[revPBE] B2NP(11-20) surface (R3m), film thickness 5.8 Å: electron affinity = 4.14 eV
[GGA-PBE] InSb3Se2STe3, 2D sheet (remark: doubtful): electron affinity = 4.72 eV
[optB88-vdW] Pt3Se4S2 (R3), 2D sheet, 2-layer-thick film (remark: doubtful): electron affinity = 4.51 eV
[HSE06] silica, (001)-oriented slab, about 8 Å thick, with germanium in place of the outermost silicon: electron affinity = 4.72 eV
[PBE+D4] GaAlAs2 (P3m1), (11-20) surface, 4.0 Å film: electron affinity = 3.71 eV
[GGA-PBEsol] cubic boron phosphide(110) surface, film thickness 16.0 Å: electron affinity = 5.20 eV
[GGA-PBEsol] Na2PdC2 (P-3m1), (11-20) surface, 6.7 Å film: electron affinity = 3.46 eV
[GGA-PBEsol] GaAl4As5 (Cm), (010) surface, 8.0 Å film: electron affinity = 4.29 eV
[GGA-PBE] 2H-WSSe (P63mc), sheet, 3 layers (remark: doubtful): electron affinity = 3.24 eV
[r²SCAN+D3(BJ)-ATM] NbMoReS6 (Cm), 2D sheet, 2-layer-thick film (remark: doubtful): electron affinity = 4.66 eV
[GGA-PBEsol] aluminum nitride, (110)-oriented slab, about 11 Å thick, with gallium in place of the outermost aluminum: electron affinity = 3.59 eV
[HSE06@PBE] indium monosulfide (R3m), 2D sheet, 1 ML: electron affinity = 4.26 eV
[GGA-PBEsol] aluminum monoxycarbide(11-20) surface (P-6m2), film thickness 5.2 Å: electron affinity = 3.12 eV
[GGA-PBEsol] cadmium telluride, (10-10)-oriented slab, thickness: approx. 12 Å: electron affinity = 4.18 eV
[GGA-PBE] Al2PAs(11-20) surface (R3m), film thickness 4.0 Å: electron affinity = 3.73 eV
[r²SCAN] LiZnP, (110) film, about 8 Å thick, with Ag for the outermost Li: electron affinity = 3.74 eV